First-principles data

DFT-HSE06 predicts that RbNa2VCl6 in R3 has a calculated smallest direct band-gap energy Eg,dir of 3.12 eV.
DFT-r2SCAN gives PaTc2Ga in P4/mmm a Pa 6d contribution to N(EF) in states per eV per Pa atom of 0.25, a Pa 5f contribution to N(EF) in states per eV per Pa atom of 0.49, a Tc 4d contribution to N(EF) in states per eV per Tc atom of 1.31, a Ga 4s contribution to N(EF) in states per eV per Ga atom of 0.032 and a Ga 4p contribution to N(EF) in states per eV per Ga atom of 0.18.
DFT-r2SCAN gives tetragonal SrZn₂Ge₂ in I4/mmm, tetragonal a Re(ε) at 633 nm of 7.5 and an ε″(633 nm) of 26.
r²SCAN+U gives CeU2O6 in Immm an electron occupation of the 5f subshell per uranium atom of 2.6, an EF-referenced center of mass of the occupied U 5f partial DOS of -1.52 eV, an electron occupation of the 2p subshell per oxygen atom of 4.7 and an EF-referenced center of mass of the occupied O 2p partial DOS of -4.14 eV.
r²SCAN+SOC predicts that monoclinic C₁₂H₆O₂Br₄ in C2, monoclinic has a spin-splitting energy ΔE (VB) of 0.00 meV and a conduction-electron spin splitting of 5 meV.
DFT-r2SCAN gives monoclinic Sc₃Zr₂N₄ in C2/m, monoclinic (remark: metallic, and in good metals electrons carry most of the heat) an electronic contribution to the thermal conductivity (WF law, PBEsol, 300 K) of 21 W/(m K), a ratio of bulk to shear moduli (K/G) of 1.46, a longitudinal sound velocity of 8.16 km/s, a transverse wave speed cT of 4.88 km/s, a Debye velocity of 5.40 km/s, a T_Debye of 683 K and a κph,min of 1.8 W/(m K).
DFT-r2SCAN predicts that monoclinic Li₄(OH)₃I in P2₁/m, monoclinic has an energy spacing of the two uppermost valence bands of 0.00 eV.
r²SCAN+rVV10 gives monoclinic K₂NbBr₂Cl₄ in C2/m, monoclinic a magnetic moment on the niobium atom of 0.63 μ_B.
DFT-r2SCAN predicts that hexagonal ScNi₃Cu₂ in P6/mmm, hexagonal has an electron occupation of the 3d subshell per scandium atom of 1.8, an EF-referenced center of mass of the occupied Sc 3d partial DOS of -2.62 eV, an electron occupation of the 3d subshell per nickel atom of 8.9, an EF-referenced center of mass of the occupied Ni 3d partial DOS of -1.80 eV, an electron occupation of the 3d subshell per copper atom of 9.7 and an EF-referenced center of mass of the occupied Cu 3d partial DOS of -3.51 eV.
DFT-r2SCAN predicts that tetragonal Ba₂MgGa₄Ge₃ in P4̄m2, tetragonal has a Ba 5d contribution to N(EF) in states per eV per Ba atom of 0.33, a Ga 4s contribution to N(EF) in states per eV per Ga atom of 0.10, a Ga 4p contribution to N(EF) in states per eV per Ga atom of 0.32, a Ge 4s contribution to N(EF) in states per eV per Ge atom of 0.084 and a Ge 4p contribution to N(EF) in states per eV per Ge atom of 0.21.
r²SCAN+rVV10 shifted to the HSE06 gap predicts that CsSnI2Br perovskite in P4/mmm has a calculated absorption onset relative to the band gap of 0.06 eV, a direct absorption edge (α = 10 μm⁻¹) of 1.61 eV, a direct contribution to the absorption coefficient at 589 nm of 24 per μm and an ideal solar conversion efficiency of a 0.5 micron thick PV cell without phonon-assisted absorption of 12.7 %.
DFT-r2SCAN predicts that Ba2InGa3Sn4 in P-4m2 (remark: metallic, and in good metals electrons carry most of the heat) has a ratio of bulk to shear moduli (K/G) of 3.31, a longitudinal sound velocity of 3.15 km/s, a transverse wave speed cT of 1.46 km/s, a Debye velocity of 1.65 km/s, a T_Debye of 161 K and a κph,min of 0.36 W/(m K).
DFT-r2SCAN predicts that tetragonal MnNi₉Cu₂ in P4/mmm, tetragonal has a plasma energy ħω_p of 5.25 eV, a Fermi-surface rms average of vF of 4.08 ×10⁵ m/s, a bulk resistivity × electron mean free path of 9.10 ×10⁻¹⁶ Ω m², a minimum plasma frequency of 5.19 eV, a plasma frequency along the direction where it is highest of 5.27 eV and a ρλ product along the best axis of 8.92 ×10⁻¹⁶ Ω m².
DFT-r2SCAN predicts that rhombohedral Ba₂Sr(PO₄)₂ in R3̄m, rhombohedral has an in-plane electron effective mass m*ab of 1.2 mₑ and an electron effective mass along [001] of 1.1 mₑ.
DFT-r2SCAN predicts that HoCoIn5 in P4/mmm has a volume-specific absorption cross-section σ_abs/V of a small sphere in H₂O (400–700 nm) of 10 μm²/μm³ and a volume-specific absorption cross-section σ_abs/V of a small sphere in H₂O (700–1350 nm) of 4.7 μm²/μm³.
DFT-r2SCAN gives tetragonal MnNi₉Si₂ in P4/mmm, tetragonal a hyperbolic bandwidth of 0.00 eV and a ⟨ε2^inter⟩ (800–2500 nm) of 55.
DFT-r2SCAN predicts that MgPd3Ga in Cmcm has an electronic density of states at the Fermi level N(EF) of 0.37 per eV per atom.
DFT-r2SCAN gives tetragonal Pu₂TcPt₃Si₄ in P4̄m2, tetragonal an abs(m_spin) on Pu (SOC) of 4.65 μ_B.
r²SCAN+rVV10 predicts that Y3AlTe6 in Cmc21 has a calculated electronic band gap of 1.33 eV.
r²SCAN+rVV10 predicts that orthorhombic FrMnCmSe₃ in Cmcm, orthorhombic has an electron effective mass mn* (density of states) of 3.8 mₑ, an effective conduction band density of states (300 K) of 1.8e+20 per cm³, an energy separation to the next conduction band of the same spin of 0.04 eV, an effective mass of a hole (m*h) of 3.5 mₑ, a m*_DOS,h of 5.6 mₑ and a 300 K effective density of valence-band states NV of 3.4e+20 per cm³.
DFT-r2SCAN predicts that tetragonal Mg₂NiRh in P4/mmm, tetragonal has a mean Bader charge on magnesium atoms of 1.57 e, a mean Bader charge on nickel atoms of -1.22 e and a mean Bader charge on rhodium atoms of -1.92 e.
DFT-r2SCAN predicts that tetragonal SrIrN in P4₂/mmc, tetragonal has a worst-axis ρ0λ of 227 ×10⁻¹⁶ Ω m².
r²SCAN+rVV10 gives monoclinic K₃CeCu₂Cl₉ in C2/m, monoclinic a heat of formation of -1.86 eV per atom.
r²SCAN shifted to the HSE06 gap predicts that Cu6OF11 in P1 has a refractive index in the long-wavelength limit of 2.02, a high-frequency dielectric constant ε∞ of 4.08, an index of refraction n for 589 nm light of 2.52, a birefringence Δn at long wavelengths of 0.113, a Δn(589 nm) of 0.411 and a direct absorption edge (α = 1 μm⁻¹) of 2.13 eV.